| compound | space group | method | heat of formation [eV atom⁻¹] |
|---|---|---|---|
| LiCa₂TcN₄ | Pmn2₁, #31 | r2SCAN meta-GGA | -0.9 |
| Sr₂Pd₃ZnSb₄ | P-4m2, #115 | r2SCAN meta-GGA | -0.8 |
| SO2Cl2 | Fdd2 | r2SCAN+rVV10 | -0.9 |
| LiTlBe₂Cl₆ | C2/c, #15 | r2SCAN+rVV10 | -1.7 |
| PaOI | C2/m | r2SCAN+rVV10 | -2.4 |
| La₃PtAu₃ | C2/m, #12 | r2SCAN meta-GGA | -1.0 |
| CrMnFeAs | F-43m, #216 | r2SCAN meta-GGA | 0.0 |
| SrPdCu2Ga | Imm2 | r2SCAN meta-GGA | -0.3 |